Formula; Symmetry; System; Functional; Remark; Result
(H2)_i in a-InGaO (In:Ga = 3:1); -; -; r2SCAN meta-GGA; "a learned potential made the glass; not checked against measurements"; "site-to-site standard deviation of the lowest barrier for splitting H2 into one metal-bonded hydrogen and a hydroxyl group in a single hop (sites beside voids, charge 0) 0.16 eV; standard deviation of the lowest single-hop H2 migration barrier over void-adjacent sites in charge state 0 0.69 eV"
vacuum-separated ZrO2 (112) slab containing 8 cation planes and constructed from the tetragonal structure (space group P42/nmc); -; clean slab, indexed to a 3.6 × 3.6 × 5.2 Å bulk cell; HSE06 on r2SCAN+rVV10 geometries; "this method missed its lab check; it may have no barrier to the lower form; only metastable; the k-mesh can miss a band edge"; bulk-referenced ionization potential (average of the two surfaces) 6.90 eV
(111) surface of silicon with one H atop every top-layer Si atom; -; etch step (*Si)SiBr3 + Br2(g) → *SiBr + SiBr4(g) (Br2 breaking the last Si-Si back bond), 1.15 nm² supercell; r2SCAN+rVV10; not checked against measurements; "E_ads of the reactant prior to reaction (more negative = stronger binding) -0.35 eV; energy of reaction between the separated reactants and the separated products -2.43 eV; reaction energy to the adsorbed products, referenced to the separated reactants, excluding desorption -2.72 eV; E_des of the gaseous product 0.29 eV"
densified SiO2 glass; -; one He atom, single-cell bottleneck in a ring containing 8 silicon and 8 oxygen atoms, center-to-nearest-atom distance 1.93 Å in the pristine glass, closest approach 2.23 Å between He and O; r2SCAN+rVV10; "not checked against measurements; the glass is a bond-switching model"; "gas permeation barrier, taken as the maximum insertion energy along the easiest path through the glass with respect to the free gas 0.47 eV; energy barrier for diffusion along the easiest path through the glass (highest point minus lowest-energy site) 0.50 eV; zero-point vibrational energy correction to the permeation barrier height 0.05 eV"
polar orthorhombic HfO2; Pca21; potassium replacing hafnium; r2SCAN meta-GGA; this charge state isn't settled; "d_NN(K–O) at q = +3 2.36 Å; off-centre displacement of the K atom at charge +3 0.52 Å; d_NN(K–O) at q = -1 2.40 Å; off-centre displacement of the K atom at charge -1 0.44 Å; d_NN(K–O) at q = -2 2.29 Å; off-centre displacement of the K atom at charge -2 0.17 Å"
Si0.5Ge0.5(100)-(2×1) with one Cl per dimer atom; -; "etch step (*Si)2GeCl2 + Cl(g) → (*Si)GeCl3 + *Si• (Cl• breaking the Ge-Si back bond, from the Ge side; once the site has reacted with 1 Cl2), initial bond lengths at one Ge site: Ge–Cl 2.14 and 2.24 Å, Ge–Si 2.37 and 2.46 Å, cell area 1.22 nm²"; HSE06-D3(BJ)//r2SCAN+rVV10; "not checked against measurements; includes the strain of a crowded layer; its electronic state is in doubt; one random arrangement of the alloy; without the halogen atom's spin-orbit coupling"; reaction energy relative to the separated reactants, at the most favorable site found -2.20 eV
N on O's site in amorphous InGaZnO4; -; at an O site originally bonded to Zn at 1.92 Å, Zn at 1.95 Å, In at 2.09 Å, Zn at 2.22 Å, Fermi level at the conduction band minimum, against ½N2 and ½O2; HSE06 (relaxed in HSE06); "a learned potential made the glass; not checked against measurements, and a related check on crystals missed; one site in one model"; "formation energy in charge state +1 5.69 eV; formation energy in charge state 0 4.70 eV; formation energy in charge state -1 4.11 eV"
decomposition of adsorbed CH3CH to adsorbed CH3 and adsorbed CH on Al/Ni-terminated NiAl(110); -; -; r2SCAN+rVV10//rev-vdW-DF2; not checked against measurements; ΔE_rxn (species adsorbed separately) -0.09 eV
an O vacancy in amorphous In-Ga-Zn oxide (In:Ga:Zn = 2:3:1); -; 174-atom sample no. 7; DD-PBE0 + transition-state theory with r2SCAN prefactors; "a learned potential made the glass; not checked against measurements; a lower path may be missing"; "log D (base 10, D in cm²/s) at 100 °C with E_F pinned at the CBM and trapping in the 0 charge state -28.2; log D (base 10, D in cm²/s) at 200 °C with E_F pinned at the CBM and trapping in the 0 charge state -22.5; log D (base 10, D in cm²/s) at 300 °C with E_F pinned at the CBM and trapping in the 0 charge state -18.7; log D (base 10, D in cm²/s) at 400 °C with E_F pinned at the CBM and trapping in the 0 charge state -15.9"
the gas-phase reaction Zr(MeCp)(OiPr)3 → Zr(MeCp)(OH)(OiPr)2 + propene; -; -; transition-state theory on ωB97M-V//PBE0-D3(BJ); not checked against measurements; "log10(k∞/s⁻¹) at 200 °C -15.8; log10(k∞/s⁻¹) at 300 °C -10.7; log10(k∞/s⁻¹) at 400 °C -7.0"
Mg1 O1; Fm-3m; O PKA, struck atom coordinated to 6 Mg, 184 atoms per cell, 0 K, momentum transfer along [-0.24 -0.73 1], 37° off the direction to a bonded atom, O lying 2.9 Å downrange at a lateral offset of 0.7 Å; r2SCAN molecular dynamics; "this method missed its lab check in oxides; from the kinematics of one head-on collision with a free atom"; "threshold Xe ion energy for any lasting displacement damage 61.2 eV; threshold electron energy for any lasting knock-on damage 151 keV"
bcc-Mo(110)/B1-TiN(001)/bcc-Mo(110) trilayer with 2 atomic layers of TiN; -; bottom/middle/top, surface cell ratio 7:5:7, ε_max = 2.6%, in-plane rotation of close-packed rows between adjacent crystals 9° (lower interface), 9° (upper interface); r2SCAN meta-GGA; an idealized interface; "net Bader charge per unit area of the lower Mo 1.0 e/nm²; Q_Bader/A of the TiN -2.0 e/nm²; net charge per unit area of the top Mo from Bader analysis 1.0 e/nm²"
the aqueous cleavage of the Zr-O bond of Zr(OH)2F-OZr(OH)3 (a cluster model of ZrO2) by HF with H3O⁺; -; 3 further explicit waters, etchant at 1 mol/L, its parts already together, a path on which the metal first binds the new group; LC-ωPBE-D3(BJ)/SMD//B3LYP-D4; "this method missed its lab check; includes the metal's uptake of water; the metal may hold too few waters; forms with a further bridge, which can be much lower, were left out"; "G_rel of the reactant complex (RC) at 25 °C, with the infinitely separated reactants set to zero -108.8 kJ/mol; first transition-state free energy referenced to the reactants at infinite separation (zirconium–fluorine bond formation, 25 °C) -90.0 kJ/mol; Gibbs free energy at 25 °C of intermediate Int1 (after the metal binds a new ligand other than water, before bond cleavage) referenced to the infinitely separated reactants -163.3 kJ/mol; Gibbs free energy of TS2 (2 H transfers) relative to the separated reactants at 25 °C -114.0 kJ/mol; relative free energy of the bond-intact second intermediate bearing a new non-aqua ligand on the metal (25 °C, sum of isolated reactants set to zero) -176.3 kJ/mol; ΔG of INT3 vs. separated reactants (bond intact, new ligand other than H2O on the metal, 25 °C) -122.4 kJ/mol"
sapphire (Al2O3); -; hydrogen-germanium pair (H(i)–Ge(Al)), charge -1, spin 1/2, about C3 symmetry, nucleus: H with 1 Ge at 1.48 Å and 1 Al at 1.84 Å, part of the defect, 1.48 Å from the atom with the most spin; HSE06 hybrid DFT; -; "weakest principal component of the ¹H hyperfine interaction 136 MHz; intermediate-magnitude principal value of the ¹H hyperfine tensor 136 MHz; ¹H A-tensor principal component of greatest magnitude 144 MHz"
splitting of chemisorbed SiH2CH2CHCH2 into adsorbed SiHCH2CHCH2 and a hydrogen adatom on Si-terminated NiSi2(111); -; -; RPBE//rev-vdW-DF2; the saddle is mainly another motion than the bond's breaking; barrier height from the adsorbed reactant to the transition state 0.66 eV
Al3 Os2; I4/mmm; Os excess of 0.2 at.%; PBEsol + transition-state theory with r2SCAN vibrations; "the same calculation in r2SCAN missed its lab check on diffusion in compounds; uses lower magnetic states in which it wasn't relaxed; a lower path may exist"; "local Arrhenius slope −k_B ∂ln D/∂(1/T) at 300 °C for net-transport, non-tracer D of Os within the basal plane 2.59 eV; log10 of the mass-transport (not tracer) diffusion coefficient of Os in cm²/s at 100 °C in the basal plane -38.9; log10 of the mass-transport (not tracer) diffusion coefficient of Os in cm²/s at 300 °C in the basal plane -26.7; log10 of the mass-transport (not tracer) diffusion coefficient of Os in cm²/s at 400 °C in the basal plane -23.4"